Simulation summary

[PW6B95-D3(BJ)//ωB97X-D3(BJ)] gaseous Pt(MeCp)(NH2)3 (remark: a ground state's spin is unsure): energy of the triplet relative to the singlet = 24.5 kJ/mol